DFT results

[rev-vdW-DF2] Ni(CH2CHCH2)Cp adsorbed on Ni/Si-terminated NiSi(111) precovered with 7.8 Ni per nm², cell cross-section 1.16 nm^2: nearest-neighbour Ni_ads–Si_surf distance = 2.18 Å, shortest Ni_ads–Ni_surf distance = 2.42 Å, nearest-neighbour C_ads–Ni_surf distance = 2.04 Å, longest Ni-C bond length in the adsorbate = 2.25 Å, longest intra-adsorbate C-C bond length = 1.48 Å